{"formula": "orthorhombic TaRh2", "sg": "Pnma", "case": "r2SCAN cell and atomic positions, with c > a > b", "xc": "LAK", "ballistic conductance per area (across the (001) plane) [×10¹⁵ S/m²]": 0.372, "ballistic conductance per area (across the (100) plane) [×10¹⁵ S/m²]": 0.250, "ballistic conductance per area (across the (010) plane) [×10¹⁵ S/m²]": 0.299, "ballistic conductance per area (across the (110) plane) [×10¹⁵ S/m²]": 0.276, "ballistic conductance per area (across the (101) plane) [×10¹⁵ S/m²]": 0.286, "ballistic conductance per area (across the (011) plane) [×10¹⁵ S/m²]": 0.310}